amorphous InGaZnO4, H atom (neighbours Zn at 1.68 Å (which has 3 O), In at 1.98 Å (6 O); nearest O at 2.41 and 2.74 Å) at an O vacancy holding one H (charge 0; as H on metal; the missing O was bonded to 2 In, 1 Ga and 1 Zn; nearest metals In at 1.9 Å, In at 2.1 Å, Zn at 2.2 Å, Ga at 3.3 Å and Ga at 3.4 Å) / DFT (r2SCAN) (remark: not checked against measurements; a learned potential made the glass; it may ionize in a larger cell; this form is never the stable one in HSE06) / ¹H isotropic hyperfine coupling constant 15 MHz / ¹H A-tensor principal value (smallest by absolute value) 14.4 MHz / ¹H HFCC (intermediate-magnitude principal component) 14.4 MHz / principal value of A(¹H) with the largest magnitude 16.1 MHz
amorphous SiO2 with 4.1 OH per nm², C atom (in a molecule with no bond to the surface; bonded to 3 H and C; one of 3 alike) of intact adsorbed dicobalt hexacarbonyl tert-butylacetylene, coverage 0.69 per nm² / r2SCAN+rVV10 (remark: one small patch, and a learned potential made the glass; the surface is metastable, as it has a lower form) / C–H bond length 1.09 Å / length of the C–C bond 1.54 Å / vertical distance above the highest heavy atom of the adsorbate-free surface -1.1 Å